Within revPBE, orthorhombic CaZnCu4 (space group Cmmm) (remark: doubtful: it includes the strain energy of another functional's geometry) is found to have a ΔE_mix vs. P6/mmm CaZn5 and P6/mmm CaCu5 of -23.99 meV/atom.